compound; symmetry; system; method; result
(3 1 1̄)-oriented Zr₄N₃ surface; C2/m; Zr₄N₃ termination above Zr₄N₃; DFT-r2SCAN; work function Φ 2.79 eV
KPr(SO4)2; P-1; (011) surface, ending in K over O; DFT-r2SCAN; average surface stress (fxx + fyy)/2 (positive in tension) 0.7 N/m
C₁₂H₁₂Br₂CdN₂O₂; P1̄; F-for-O substitution, chemical potential limit: equilibrium with host decomposition phases; r2SCAN+rVV10 with HSE06 band edges; E_form (EF at midgap) 2.44 eV
TiTa4W3; Pmmm; (010) surface, ending in Ta2W2 over TiTa2W and, on the other side, ending in TiTa2W over Ta2W2; DFT-r2SCAN; "surface energy γ̄ (mean of top and bottom surfaces) 2.88 J/m2; mean direction-averaged surface stress (tensile positive) 3.2 N/m"